Calculated properties

With AM05, we obtain for InSbSTe2 (Imm2) (fixed BiSbSTe2 cell) an electronic DOS in a window of about ±0.2 eV centered on the Fermi energy of 0.503 states/eV per atom.